Calculated properties

Compound & Space group & Functional & Remark & Directionally averaged hole effective mass (harmonic mean) [m0] \\
\hline
SrPbHgO$_2$ICl & Cm & optB88-vdW & doubtful & 0.986 \\
Cd$_3$Zn$_3$Se$_5$Te & P3m1 & PBEsol & - & 0.217 \\
AuRhO2 & R-3m & mBJ & - & 2.693 \\
ZnCd$_5$S$_4$Se$_2$ & Cm & optB88-vdW & - & 0.278 \\
ordered BeSn$_{0.5}$Ge$_{0.5}$As$_2$ & I-4 & GLLB-SC & - & 0.187 \\
LuNbS4 & P2/c & OFR2 & - & 0.432 \\
NaICl$_2$ & P6$_3$/mmc & r²SCAN+SOC & - & 1.110 \\
Ag2WTe4 & I-42m & SCAN & - & 0.470 \\
ScSbO$_4$ & Cmmm & r²SCAN & - & 1.687 \\
ordered AlP$_{0.125}$As$_{0.375}$Sb$_{0.5}$ & R3m & r²SCAN & - & 0.306 \\
SnPbAuCl$_7$ & P1 & r²SCAN & doubtful & 2.396 \\
SrAgSeCl & P4/nmm & r²SCAN & - & 0.745 \\